Computed values

Task: estimate the GGA-PBE result for MoSiC2 [P3m1] (at 12 GPa).
Answer: computed E_g 0.0 eV

Task: estimate the HSE result for HfWO5 [Pmc21].
Answer: computed E_g 1.9 eV